Formula, Theory, Remark, Upper bound on log10(k∞/s⁻¹) at 200 °C, Upper bound on log10(k∞/s⁻¹) at 300 °C, Upper bound on log10(k∞/s⁻¹) at 400 °C
gas-phase reaction SnH3(vinyl) → SnH3 + vinyl, a collision-limit estimate on CCSD(T)//PBE0-D3(BJ), not checked against measurements, -16.7, -10.6, -6.4